Formula, Symmetry, System, Theory, Remark, Result
Ti2Cu3Si, #194, "(10-10) surface plane, 12.6 Å film", DFT-PBEsol, -, mean distance to the nearest neighbour 2.491 Å; distance between the film's outermost nuclei 11.26 Å; shortest distance between two atoms 2.334 Å
Hf3Si2, #127, -, DFT (LDA), -, density of states within about 0.4 eV of the Fermi level 0.673 states/eV per atom
Hf3Sn2Se5Te5, #1, "neutral Hf-site vacancy (site 3 of 3), 30-atom cell, from the pure elements", rev-vdW-DF2, doubtful: it includes the strain energy of another functional's geometry, defect formation energy 4.4 eV
BaGa5, #191, -, DFT-HSE06, -, density of states within about 0.2 eV of the Fermi level 0.414 states/eV per atom
NiSeS, #166, "2D sheet, 2 layers", r2SCAN+D3(BJ), -, mean distance to the nearest neighbour 2.313 Å; height between the outermost atoms 16.91 Å
ordered Nb2Mn3Si0.5Ge0.5, #164, -, DFT-PBEsol, -, volume 13 Å³/atom
Na3InCl6, #146, "Mg incorporated on the Na sublattice (site 3 of 3), 1 in 9", DFT (LDA), -, net spin moment of the cell 0.904 μB; largest spin moment on one atom 0.240 μB
SnH2F2, #4, "Ga incorporated on the Sn sublattice, 1 in 6", optPBE-vdW, -, net spin moment of the cell 1 μB
VPdAu, #107, "(110) surface plane, 7.8 Å film", DFT-r2SCAN, -, net moment 0.8 μB/atom
K4InCl5, #87, -, DFT-r2SCAN, -, hole mass (harmonic mean over directions) 0.876 m_e
ordered ZnS0.5Se0.25Te0.25, #6, "P incorporated on the S sublattice (site 1 of 2), under -2.4% of biaxial strain in the (001) plane ({10-10} on the underlying hexagonal axes), 1 in 8", DFT-HSE06, -, computed widest gap near the Fermi level 1.878 eV; computed gap between filled and empty levels 0.000 eV
Zr2Ti2NbN5, #166, "W incorporated on the Nb sublattice, 1 in 4", DFT-r2SCAN, -, substitution energy 2.5 eV